We ran r2SCAN on CrTiN₂ (space group R-3m) and found that its density is 5.79 g/cm³, its energy above competing phases is 29 meV/atom, its cohesive energy is 5.81 eV/atom and its states at Fermi level is 0.25 per eV per atom. When BaMg₃Zn₂ (space group P6/mmm) is calculated with r2SCAN, the density is 3.77 g/cm³, the energy above competing phases is 22 meV/atom, the cohesive energy is 1.82 eV/atom and the states at Fermi level is 0.61 per eV per atom. When LiAsSe₂ (space group Pm) is calculated with r2SCAN+rVV10, the density is 4.63 g/cm³ and the cohesive energy is 3.16 eV/atom. We ran r2SCAN on Zr10Al9C16 (space group P63/mmc) and found that its density is 5.22 g/cm³, its energy above competing phases is 0 meV/atom, its cohesive energy is 6.74 eV/atom and its states at Fermi level is 0.08 per eV per atom. When Be₅GeAs₂Se₄ (space group P-4m2) is calculated with r2SCAN+rVV10, the density is 4.50 g/cm³, the energy above competing phases is 15 meV/atom and the cohesive energy is 4.06 eV/atom. When Ag₃Mg₂In₃S₈ (space group R-3m) is calculated with r2SCAN, the density is 5.20 g/cm³, the energy above competing phases is 51 meV/atom and the cohesive energy is 3.48 eV/atom. When YPb₃ (space group Pm-3m) is calculated with r2SCAN, the density is 10.28 g/cm³, the energy above competing phases is 17 meV/atom, the cohesive energy is 3.51 eV/atom and the states at Fermi level is 0.66 per eV per atom. We ran r2SCAN on FePdSb₂Te₂ (space group P2₁) and found that its density is 7.95 g/cm³, its energy above competing phases is 64 meV/atom, its cohesive energy is 3.25 eV/atom and its states at Fermi level is 0.28 per eV per atom. We ran r2SCAN+U on NiPtO4 (space group P2/m) (no spin) and found that its density is 9.09 g/cm³ and its states at Fermi level is 0.336 per eV per atom. We ran r2SCAN on KNi₂In₉ (space group P6/mmm) and found that its density is 6.88 g/cm³, its energy above competing phases is 11 meV/atom, its cohesive energy is 2.84 eV/atom and its states at Fermi level is 0.30 per eV per atom. We ran r2SCAN on Li₃Ag₂Zn₄ (space group P-3m1) and found that its density is 6.24 g/cm³, its energy above competing phases is 8 meV/atom, its cohesive energy is 1.99 eV/atom and its states at Fermi level is 0.26 per eV per atom. We ran r2SCAN+D4 on Sb₂As₄Te₃ (space group P-3m1) and found that its density is 6.43 g/cm³, its energy above competing phases is 110 meV/atom and its states at Fermi level is 0.05 per eV per atom.